compound, space group, system, theory, remark, result
In₄Zn₃MgAs₄Se₄, "R3m, no. 160", -, LDA, doubtful: it includes the strain energy of another functional's geometry, energy of mixing from ZnInAsSe and MgInAsSe in the R3m structure 0.552 meV/atom
InZnZr₄(110) surface, "C2/m, no. 12", 7.2 Å thick, PBEsol, -, work function 3.99 eV
ZrHf₂SeTe₅, "P3m1, no. 156", -, vdW-DF3-opt1, -, density of states within about 0.4 eV of the Fermi level 0.283 states/eV per atom
V₂Ti₃CN₄, "I4mm, no. 107", -, MGGAC, -, density of states within about 0.4 eV of the Fermi level 0.483 states/eV per atom
CoTeMoO6, -, "neutral O vacancy (1-fold site) in a sheet, 36-atom cell", r²SCAN, not the ground state; doubtful, ionization energy 5.55 eV
Sn₃FeCa, "I4mm, no. 107", -, LDA, -, net moment 0.27 μB/atom
germanium phosphide, "R3m, no. 160", "atomically thin sheet, 1L nanosheet", BEEF-vdW, -, ionization energy 6.11 eV
Mn7Co, Fm-3m, -, PBEsol+DMFT, -, largest lasting moment of a d shell in the paramagnet 0.636 μB; largest instantaneous moment of a d shell 2.105 μB
Pd₂MgSb(110) surface, "Fm3̄m, no. 225", 4.6 Å thick, r²SCAN+SOC, -, surface energy 0.75 J/m2
AlZnAuSc(110) surface, "F4̄3m, no. 216", 4.5 Å thick, PBEsol, -, density of states within about 0.2 eV of the Fermi level 0.873 states/eV per atom
Zn₂Hg₃Te₅, "Cm, no. 8", "Ga incorporated on the Zn sublattice, on 1 of 6 sublattice sites", r²SCAN+D3(BJ)-ATM, doubtful, substitution energy 0.97 eV
NaGeSb, "P6₃mc, no. 186", "Si incorporated on the Sb sublattice, on 1 of 8 sublattice sites", PBEsol+D3(BJ), doubtful: it includes the strain energy of another functional's geometry, substitution energy 0.48 eV